InGaZnO4 in a low-density amorphous state at 5.53 g/cm³, Zn atom (bonded to 4 O; 2.54 Å from the defect) at interstitial H (charge -1; as a hydroxyl; nearest metals Zn at 2.5 Å, Zn at 2.5 Å, Zn at 2.7 Å, Zn at 3.2 Å and Zn at 3.6 Å) | r²SCAN (remark: not checked against measurements; a learned potential made the glass; it may ionize in a larger cell; metals trap two of the electrons, and in HSE06 such forms are almost never as stable as charge +1; includes a lasting rearrangement of the glass; without the cell's charged background, about 0.2 eV higher per unit of positive charge; with the core hole its sign may differ) | ΔEB(Zn 1s, initial state) with respect to the pristine-film Zn average: -0.18 eV | initial-state chemical shift of the Zn 1s XPS binding energy from the same atom's defect-free value: -0.17 eV